Simulation summary

Within PBEsol ΔSCF on r²SCAN+rVV10 geometries, a C atom (in CH2In; bonded to 2 H and In) of the adsorbed product of the step O-InMe2* → O-In(CH2)* + CH4 (earlier: InMe3 binds at O-H and loses Me as CH4) on hydroxylated α-cristobalite SiO2(101) (single silanols, 4.9 OH/nm²) (coverage = 0.61/nm2) (remark: not checked against measurements; the product may have lower forms) is found to have a ΔBE(C 1s) vs. C bonded to 3 H and In in InMe3(g) of -0.86 eV.